DFT results

* Zr₂TiCo₃Cu₆ in Cmmm, orthorhombic: DFT-HSE06 (remark: doubtful: it includes the strain energy of another functional's geometry) ΔE relative to the Fmmm configuration 1.859 meV/atom
* ordered MgS₀.₅Se₀.₅ in P3m1, trigonal: SevenNet-l3i5 (machine-learned potential) compression modulus 50 GPa
* Cs2RuI6 in Fm-3m, on the lattice of Rb2RuI6: DFT-r2SCAN magnetic moment per atom 0.2 Bohr magnetons per atom
* Na6CuS4 in P63mc: DFT-HSE06 magnetic moment per atom 0.1 Bohr magnetons per atom
* Na₂InAlSe₄ in I4̄, tetragonal: OFR2 E_form -1.0 eV atom⁻¹
* Mn₂NiGe in P4/mmm, tetragonal: DFT-PBEsol elastic constant C12 145.8 GPa, elastic constant C13 127.2 GPa, elastic constant C33 279.1 GPa, elastic constant C44 117.5 GPa, maximum spin magnetic moment on a single atom 2.276 Bohr magnetons, magnetocrystalline anisotropy energy E_MCA (positive favors an easy axis) 0.156 meV/atom
* AgCd₂GaO₄ in Ama2, orthorhombic: SCAN+rVV10 (remark: doubtful: it includes the strain energy of another functional's geometry) E_form -1.2 eV atom⁻¹
* NaC₉H₇O₇ in P1̄, triclinic, -1.5% uniaxial strain along [001]: DFT-PBEsol lowest q = 0 optical phonon frequency ν_opt (minus sign if imaginary) 54.83 cm^-1, average high-frequency dielectric constant 2.698, directionally averaged long-wavelength refractive index 1.642
* W₁₀O₂₉ in P2/m, monoclinic, +2.4% shear strain between [001] and [010]: r2SCAN+SOC DOS within ~0.4 eV of EF 0.107 states/eV per atom
* ordered Sr₂.₅Ca₀.₅Cd₂ in P4/mmm, tetragonal, -1% biaxial strain in the (001) plane: DFT-PBEsol DOS within ~0.2 eV of EF 0.796 states/eV per atom, E_strain 1.208 meV/atom, direction-averaged in-plane stress σip (positive for tension) -0.463 GPa
* boron oxide-I, -1.5% uniaxial strain along [0001]: DFT-PBEsol theoretical bandgap energy 6.4 eV; vs lab value: unstrained B2O3 (α, hexagonal, P3121): band gap 9.0 eV
* beta-cristobalite silica in I4̄2d, tetragonal, -2.4% biaxial strain in the (100) plane: DD-r2SCANH theoretical bandgap energy 10.7 eV; vs lab value: unstrained SiO2 (phase not stated): band gap 8.95 eV
* Zn2SiTe4 in I-42m: MACE-MPA-0 (machine-learned potential) compression modulus 29 GPa
* Pb₂CdS₃ in I4/mmm, tetragonal, +1% biaxial strain in the (110) plane: DFT-PBEsol V/N 24 Å³/atom
* iron platinum in Pm3̄m, cubic: r2SCAN+SOC (remark: not the ground state) DOS within ~0.2 eV of EF 1.118 states/eV per atom, maximum spin magnetic moment on a single atom 3.276 Bohr magnetons, largest magnitude of the atomic orbital moment μL 0.081 Bohr magnetons, ΔE relative to P4/mmm 156.9 meV/atom; vs lab value: FePt (CuAuI type, P4/mmm): ordered moment 2.8 μB (for Fe, 300 K, ordered, moment parallel to c, neutron diffraction)
* Lu₂InSi₂ in Immm, orthorhombic, on the lattice of Lu2AlSi2: DFT-HSE06 DOS within ~0.2 eV of EF 0.282 states/eV per atom